formula  symmetry  case  theory  calculated smallest direct gap [eV]
orthorhombic In2NP(110)  Pmc21, no. 26  6.6-Å-thick slab  WC  1.185